1. GaAs(110) slab with each top Ga terminated by a single OH and each top As by a single H, surface As atom (bonded to H and 3 Ga; 1.6 Å below the surface's top heavy atom; one of 6 alike): r²SCAN on r²SCAN+rVV10 geometries (remark: the surface is metastable, as it has a lower form) As Bader charge (ground state) -0.29 e, Q$_{Bader}$ of As (final state, incl. core-hole charge) -0.38 e
2. amorphous InGaZnO$_4$ with a low mass density of 4.75 g cm⁻³, Ga atom (bonded to 3 O and 1 H; to 4 O without the defect; 1.75 Å from the defect) at an O vacancy holding one H (charge +1; as H on metal; the missing O was bonded to 2 Ga and 1 Zn; nearest metals Ga at 1.7 Å, Ga at 1.9 Å, Zn at 2.3 Å, Ga at 3.6 Å and In at 3.8 Å): HSE06 on r²SCAN geometries (remark: such values missed their lab check; a learned potential made the glass) quadrupole interaction constant C_Q of the ⁷¹Ga nucleus 27.4 MHz
3. HfZrO4 [Pc], interstitial H next to interstitial O, polar orthorhombic phase, Hf and Zr in alternate (001) planes, charge 0, spin 1/2, about C1 symmetry, nucleus: Hf with 7 O at 2.02 to 2.25 Å, 2.08 Å from the atom with the most spin: HSE06 hybrid DFT (remark: this charge is never the stable one; the isotropic part lacks core polarization) ¹⁷⁷Hf HFC principal value A$_{ii}$ (lowest in magnitude) -22.1 MHz, ¹⁷⁷Hf HFC principal value A$_{ii}$ (second largest in magnitude) -23.2 MHz, ¹⁷⁷Hf HFC principal value A$_{ii}$ (greatest in magnitude) -24.3 MHz
4. gas-phase DEA reaction C$_2$F$_5$I + e⁻ → C$_2$F$_5$ + I⁻, parent molecule: pentafluoroiodoethane: B2GP-PLYP-D3(BJ)//ωB97X-D3(BJ) (remark: not checked against measurements) reaction threshold energy from thermochemistry at 0 K -0.78 eV
5. α-cristobalite SiO2(101) with 4.9 single silanols per nm², band of the O-H stretch of weakly hydrogen-bonded OH bonded to Si (one mode per cell) at the reacting site before the step O-H* + GaMe3 → O-GaMe2* + CH4, 1.6 nm² cell: r²SCAN+rVV10 (remark: such values missed their lab check in r2SCAN+rVV10; rough for a hydrogen-bonded group) anharmonic vibrational frequency in the Morse approximation 3500 1/cm
6. hexagonal La2O3 [P-3m1], vacancy of O, on the O site with 6 La neighbours at a mean 2.73 Å, net spin 1 μB at charge +1 and 0 μB at charge 0: HSE06 hybrid DFT (remark: the host also self-traps holes; such values missed their lab check) PL FWHM (0 K, hole capture, initial charge 0) 0.39 eV
7. CN(ads) on θ-phase CuAl$_2$(001), Al termination, 1.46 nm² cell: rev-vdW-DF2 (remark: the surface itself rearranges) φ (coverage 4.1 nm⁻²) 5.13 eV, mean atoms-in-molecules (Bader) net charge per adsorbate at 4.1 per square nanometre -1.26 e, φ (coverage 6.8 nm⁻²) 5.44 eV
8. 25% Zr-substituted polar orthorhombic HfO$_2$ (Pca21) with layer-by-layer dopant filling of adjacent cation planes normal to b, stress-free, Hf24Zr8O64 cell, single domain, axis 1 the long one and 3 along the polarization as counted from fluorite: DFT-LDA (remark: not checked against measurements) elastic tensor component C$_{11}$ 426 GPa, elastic tensor component C$_{22}$ 413 GPa, elastic tensor component C$_{33}$ 395 GPa, elastic tensor component C$_{23}$ 139 GPa, elastic tensor component C$_{13}$ 134 GPa, elastic tensor component C$_{12}$ 172 GPa
9. clean cobalt (0001) surface, ordered monolayer of the carboxylic acid C12H24O2 (R-COOH → RCOO* + ½ H2, R = undecyl), 4.76 molecules per nm², 1 per cell: rev-vdW-DF2 (remark: not checked against measurements; uncertain by about 0.2 μB) spin moment change Δm$_s$ of the FM slab on coating 0.0 μB per molecule
10. zinc blende Al$_{0.75}$Sc$_{0.25}$N doped with 4.17% Y on the cation sites, stress-free, one quasi-random Al34Sc12Y2N48 cell: r²SCAN+rVV10 effective coordination number (ECN) of N 3.8, mean N bond length 1.944 angstrom
11. Cp(ads) → cyclo[CCHCHCHCH](ads) + H(ads) on Al$_3$Sc(111) (Al/Sc termination): harmonic transition-state theory on RPBE//rev-vdW-DF2 decadic logarithm of the forward rate coefficient in s⁻¹ at 200 °C -4.0, decadic logarithm of the forward rate coefficient in s⁻¹ at 300 °C -1.0, decadic logarithm of the forward rate coefficient in s⁻¹ at 400 °C 1.0, base-10 logarithm of the per-site reverse rate constant in s⁻¹ at 300 °C and unit coverages 1.2
12. C11b MoSi$_2$ with Al substituted on Mo sites at the (112)[1$\bar{1}$0] symmetric tilt grain boundary, substituting on the most compressed Mo site, one solute atom per 0.82 nm²: r2SCAN meta-GGA (remark: not checked against measurements; the solute relaxes over 1 Å off that site) energy of the segregated solute minus that of the solute on a substitutional site in bulk MoSi$_2$ -0.79 eV